Simulation summary

- hydroxylated α-Al2O3(0001) (15.3 bridging OH/nm²), band of the antisymmetric C-H stretch of CH3 bonded to C (mixed with the C-H stretch of CH2 bonded to two C; 2 modes per cell) at the reacting site after the step O-H* + Si(nPr)Cl3 → O-Si(nPr)Cl2* + HCl, cell covering 1.4 square nanometres: GGA-PBEsol (remark: not checked against measurements; the product may have lower forms) IR intensity per cell from the dynamic dipole normal to the surface 10 km/mol
- cubic BN (F-43m) with C on 1.56% of the B sites (1.3×10²¹ cm⁻³), periodic array of neutral dopants, at the undoped r2SCAN lattice, site symmetry 3m, no spin-orbit coupling: LAK on r2SCAN geometries (remark: not checked against measurements; one dopant per cell can't show mixed charge states) number of delocalized host-band carriers per dopant atom 0.00
- antipolar orthorhombic (Pbca) ZrO2, clamped to the polar phase's (101) plane at +1% biaxial strain, in its own lowest orientation: r2SCAN meta-GGA (remark: not checked against measurements) film energy relative to the polar orthorhombic phase (Pca2_1) film -5.4 meV per formula unit
- reactant complex of the gas-phase protolysis Pt(CH3)2Cp(OH) + H2O → Pt(CH3)Cp(OH)2 + CH4, 2S+1 = 1: ωB97M-V//ωB97X-D3(BJ) (remark: not checked against measurements) enthalpy relative to the separated reactants at 298 K -45.6 kJ mol⁻¹
- bare Ir(111), ordered monolayer of the phosphonic acid C2H7O3P (R-PO(OH)2 → RPO3H* + ½ H2, R = ethyl), 3.93 molecules per nm², 1 per cell: rev-vdW-DF2 (remark: not checked against measurements; a thicker slab probably binds a little more strongly) SAM formation energy per molecule vs the unfunctionalized surface and gas-phase precursor (negative if exothermic) -1.44 eV, reaction energy per unit area relative to the uncoated surface and gas-phase molecules (negative = favorable) -5.6 eV/nm²
- bare InP(110) following bromine adsorption, 2.7 × 10¹⁴ cm⁻² Br added, reaction 1/2 Br2(g) → Br(surface), simulation cell with a 1.47 nm² cross-section parallel to the surface: r2SCAN+rVV10 (remark: this method missed its lab check on metals; a rebuilt layer, which a real surface needn't reach) integral reaction energy at this coverage, averaged from zero coverage -1.82 eV, avg. reaction energy, initial coverage 1.4 nm⁻², final coverage as stated -2.16 eV
- amorphous GaZnO_x (Ga/Zn = 1/1), Zn atom (bonded to 5 O at 1.92 to 2.47 Å), quenched sample no. 7, free of defects: HSE06 on r2SCAN geometries (remark: such values missed their lab check; a learned potential made the glass) ⁶⁷Zn C_Q -29.8 MHz
- Si3Ge (P-4m2) with Te on 3.12% of the Ge sites (3.8×10²⁰ cm⁻³), ordered alloy, periodic array of neutral dopants, at the undoped r2SCAN lattice, no spin-orbit coupling: LAK on r2SCAN geometries (remark: not checked against measurements) cell volume times rms matrix element of the dopant potential between conduction states separated by 0.57 Å⁻¹ and lying 0.21 eV from the band edge 64 eV Å³
- baddeleyite-type HfO2, complex of a Ta atom occupying a Hf lattice site and a Sn atom occupying a Hf lattice site, overall spin moment 0 μB when the defect charge is -1, 1 μB when it is -2, metastable arrangement when it is -1: DD-r2SCAN (remark: such values missed their lab check) structural relaxation energy of the q = -1 state from the atomic positions of the q = -2 state 0.93 eV, S_HR in charge state -1, from the geometry of charge state -2 18, effective phonon energy at charge -1, -1/-2 configuration coordinate 44 meV, structural relaxation energy of the q = -2 state from the atomic positions of the q = -1 state 0.91 eV, S_HR in charge state -2, from the geometry of charge state -1 18, effective phonon energy at charge -2, -1/-2 configuration coordinate 42 meV
- clean W(110) surface, one impact of a neutral 25 eV H atom, perpendicular impact, aimed 0.87 Å laterally from a surface W at the very top and 0.84 Å from a deeper W 2.1 Å beneath the top, 0 K slab, at the instant of greatest force on the projectile: PBEsol on r2SCAN geometries (remark: not checked against measurements; one trajectory, not a mean; leaves out the loss to the electrons, which may be larger) P.E. w.r.t. the resting slab and a non-interacting projectile 20.68 eV
- first TS in the Sn-O bond-breaking reaction of HF2⁻(aq) with the SnO2 model cluster SnF3-OSn(OH)3, 3 further explicit waters, etchant at 1 mol/L, a path on which the metal first binds the new group; at this point: Sn-F forms and H transfer: B3LYP-D4/C-PCM Sn-O bond distance (bond to the leaving group) 2.032 Å, magnitude of the imaginary vibrational frequency 59 cm^-1, incipient Sn–F bond length 3.047 Å, angle θ between the incipient bond and the bond to the leaving group (LG) 74 deg
- rhombohedral AlLaO3 in R-3c, No. 167, Si interstitial defect: r2SCAN with HSE06 band edges (remark: r2SCAN misplaces the host's 4f levels; a lower state may be missing; an unsure finite-size correction; a charge may not be stable; the host's gap may be too narrow) charge-state transition level (3+/4+) referenced to the VBM 3.11 eV, charge-state transition level (3+/4+) under the CBM 2.21 eV
- fluorinated wurtzite ZnO(10-10) (F coverage 11.9 nm⁻²), surface Zn atom (bonded to 2 O and 3 F; 2.5 Å below the adsorbate-free surface's top heavy atom) beside reacted InMe3 (split into C2H6In (on F and O) and CH3 (on Zn)), adsorbate coverage of 0.75 per nm²: r2SCAN ΔSCF on r2SCAN+rVV10 geometries (remark: its lab check passed, but had no case like this; the surface is metastable, as it has a lower form; other products may be lower) ΔE_B(Zn 2p3/2) relative to the substrate line 0.53 eV, Zn 2p3/2 initial-state shift vs. the substrate line -0.05 eV, final-state relaxation term in BE(Zn 2p3/2) − BE(substrate Zn 2p3/2) 0.58 eV
- perovskite (BaZrO3)_8 cell with Mg occupying 1 and Nb occupying 2 of the Zr positions, space group P4/m, lowest-energy configuration sampled, fully relaxed at zero pressure: r2SCAN+rVV10 (remark: not checked against measurements; its symmetry isn't settled) relative contribution of O orbitals to the VB edge 0.98, fraction of Nb character at the bottom of the conduction band 0.51, fraction of Zr character at the bottom of the conduction band 0.37, fraction of O character at the bottom of the conduction band 0.09
- beta-Si3N4 (0001) surface bearing 6.0 NH2 and 6.0 NH per nm², etch step (*N)HfF3 + HCl(g) → *NH + HfClF3(g) (HCl breaking the last Hf-N back bond; once the site has reacted with 2 HF; Hf in place of the reacting Si atom; the site also has a dative bond to *NH2), simulation cell with a 1.50 nm² cross-section parallel to the surface: ωB97M-V//r2SCAN+rVV10 (remark: not checked against measurements; a proton is already shared or passed in the adsorbed state) adsorption energy of the unreacted molecule (negative = exothermic) -1.02 eV
- bare Co(0001), surface Co atom (bonded to 9 Co, and to C of the adsorbate; 0.1 Å above the adsorbate-free surface's top heavy atom; one of 3 alike) beside reacted ZnMe2 (split into CH3Zn (on Co) and CH3 (on Co)), coverage 1.19 per nm²: r2SCAN on r2SCAN+rVV10 geometries (remark: other products may be lower) Bader charge on Co in the ground state 0.12 e, Q_Bader of Co (final state, incl. core-hole charge) -0.01 e, local spin magnetic moment on Co in the ground state 1.81 μB, local spin moment of Co in the presence of the core hole 0.48 μB
- Ga2O3 in the amorphous state, O atom (bonded to 3 Ga at 1.86 to 1.90 Å) (the highest in coupling of 4 such), quenched sample no. 7, free of defects: r2SCAN meta-GGA (remark: such values missed their lab check; a learned potential made the glass) ¹⁷O QCC (C_Q) 6.74 MHz, EFG asymmetry parameter η 0.30
- bixbyite O3Y2, complex of a Zr atom occupying an Y lattice site and a Ge atom occupying an Y lattice site, charge +1, spin 1/2, on the Y site with 6 O at a mean 2.28 Å and the Y site with 6 O at a mean 2.28 Å, about C1 symmetry, nucleus: O with 1 Ge at 1.90 Å and 3 Y at 2.37 to 2.52 Å, 1.9 Å from the atom with the most spin: HSE06 hybrid DFT (remark: this charge is never the stable one) ¹⁷O A-tensor eigenvalue of smallest magnitude -64.0 MHz, ¹⁷O A-tensor eigenvalue of intermediate magnitude -64.2 MHz, ¹⁷O A-tensor eigenvalue of largest magnitude -123 MHz, A_iso^core(¹⁷O) 15.3 MHz
- 4H-CSi, complex of a Mg atom occupying a Si lattice site and antisite C on the Si sublattice, hk configuration on the Si sublattice, M = 2 μB (q = 0) and 1 μB (q = -1), metastable geometry in the -1 charge state: DD-r2SCAN (remark: the spin is unsure; the carrier changes its orbital on the way; such barriers missed their lab check, and real ones can be far lower) Marcus barrier for hole capture in charge state -1 0.17 eV
- H interstitial near the HfO2/GaN(0001) interface, HfO2/GaN(000-1) (N face) interface 2, 0.1 Å into the GaN, 1 N bonded at q = +1, 3 Hf bonded at q = -1: HISS (remark: one site in one model; includes a wider rearrangement of the stack; the H stays a proton, with its electrons on the stack's own atoms; not converged with the cell's size; the same calculation in HSE06 missed its lab check) defect effective U parameter centered on charge state 0 -3.19 eV
- amorphous GaZnO_x (Ga/Zn = 1/5), Zn atom (bonded to 4 O; 3.79 Å from the defect) at an O vacancy (charge +2; the missing O was bonded to 4 Zn; nearest metals Zn at 2.1 Å, Zn at 2.4 Å, Zn at 2.5 Å, Zn at 2.5 Å and Zn at 3.0 Å): LAK on r2SCAN geometries (remark: such values missed their lab check; a learned potential made the glass) ⁶⁷Zn C_Q -30.4 MHz
- the aqueous cleavage of the Si-Si bond of SiH2(NH2)-SiH3 (a cluster model of silicon-rich nitride) by F⁻, 3 further explicit waters, etchant at 1 mol/L, associative path: ωB97M-V/SMD//B3LYP-D4 (remark: this method missed its lab check) G_rel of the 3rd intermediate (adduct, T = 25 °C, zero at isolated reactants) 21.3 kJ mol⁻¹, Gibbs energy of the fourth transition state relative to the separated reactants (Si-Si breaks, 25 °C) 41.1 kJ/mol, ΔG_INT4 relative to infinitely separated reactants (bond cleaved, new group on the centre), 25 °C 0.2 kJ mol⁻¹, TS5 Gibbs free energy w.r.t. reactants at infinite separation (H transfer, 25 °C) 9.8 kJ mol⁻¹, relative free energy of the product complex (PC) at 25 °C, with the sum of the isolated reactants set to zero -82.1 kJ mol⁻¹
- Al vacancy close to the SiO2/Al0.25Ga0.75N interface for the two polar orientations of Al0.25Ga0.75N, 1.4 Å into the Al0.25Ga0.75N from interface 2, the N face, (000-1), of Al0.25Ga0.75N against SiO2, at a site bonded to 4 N, Fermi level at the VBM of Al0.25Ga0.75N, against fcc Al: HISS (remark: one site in one model; includes a wider rearrangement of the stack; not converged with the cell's size; a hybrid's energy for a metal is a doubtful reference; not checked against measurements) formation energy for a defect charge of +2 5.53 eV
- molecule of O2 occupying an interstice in an amorphous oxide of Ga and Zn in the atomic ratio 5:1, mean over sites beside voids: HSE06 (relaxed in HSE06) (remark: a learned potential made the glass; not checked against measurements, and a related check on crystals missed) charge-state transition level (2-/0) under the CBM 1.02 eV, charge-state transition level (-/0) under the CBM 1.14 eV, charge-state transition level (2-/-) under the CBM 0.91 eV
- reaction Mo(N(CH3)2)4* → Mo(N(CH3)2)3* + N(CH3)2* on Mo(110) precovered with 14.3 Zn per nm², 1.75 nm² of surface per periodic cell: harmonic transition-state theory on RPBE//rev-vdW-DF2 (remark: DFT didn't follow the whole path; may be too fast, as any rise to the separated fragments isn't counted) log10 k_f(200 °C) in s⁻¹ -19.5, log10 k_f(300 °C) in s⁻¹ -14.5, log10 k_f(400 °C) in s⁻¹ -11.1, log10 of the fraction of gas-phase collisions with the surface that lead to reaction at 300 °C -31.7
- AlRh in Pm-3m, No. 221, Ni substituting for Al at the (110) antiphase boundary, fault vector 1/2[1-11], slid laterally off the ideal configuration: r2SCAN meta-GGA μ(Ni) at the nearest site to the fault plane 0.95 μB, local magnetic moment on Ni in the bulk-like region away from the fault 0.81 μB
- HfB2 in P6/mmm, dissolved Li, rich limits set by the pure elements or spontaneous vacancies, ignoring other compounds: PBEsol on r2SCAN geometries (remark: not checked against measurements; may not be converged with the cell's size; this route is in doubt) Q_int (equilibrium, Hf-rich, from the most stable site) 4.46 eV, Q_int (equilibrium, B-rich, from the most stable site) 7.69 eV
- rutile (O2Ti), Ir atom occupying a Ti lattice site, charge +2, spin 3/2, about D2h symmetry, nucleus: Ti with 6 O at 1.86 to 2.06 Å, 3.06 Å from the atom with the most spin, mean of 2 alike: HSE06 hybrid DFT integrated spin magnetization in the atom's Voronoi volume -0.002 electrons, atomic s spin population ρ_s (PAW sphere) 0.002 electrons, p-orbital spin population in the atom's PAW sphere 0.004 electrons, d-orbital spin population in the atom's PAW sphere -0.007 electrons
- step TiF4* + H* → TiF3* + HF* on the C54 TiSi2(131) surface terminated by Si/Ti (setting a < b < c): RPBE//rev-vdW-DF2 (remark: this method puts whole depositions too far uphill) reaction energy E_rxn, non-interacting separate adsorbates 0.45 eV
- Ni2Si in Pnma, Li migration by the vacancy mechanism, on Ni's site, paired with a vacancy of Ni, axes b < a < c: PBEsol on r2SCAN geometries (remark: the same calculation in r2SCAN missed its lab check) E_a for diffusion at constant c_v 1.31 eV
- SiO2 on strained Si0.75Ge0.25(001), lattice-matched in-plane to Si, Si dangling bond (backed by two Si and one Ge, a centre of the Pb family) near the interface, 0.9 Å into the Si0.75Ge0.25 from interface 1, total charge 0, reaction: Si-F + H2O → Si-OH + HF: HISS (remark: one path at one site in one model; not checked against measurements) ΔE_TS relative to a lone neutral passivated DB and H2O gas 1.11 eV, final-state energy minus the summed energies of the separate neutral passivated site and gas-phase H2O molecule 0.05 eV
- elementary step N2H4* → 2 NH2* on an Ru(10-15) slab with 1.8 EtCp/nm² precoverage, 1.69 nm² of surface per periodic cell: rev-vdW-DF2 (remark: this method missed its lab check on clean surfaces' barriers; the clean surface's cell may differ in width) transition-state energy relative to that on the clean surface, both referenced to the gas phase 0.47 eV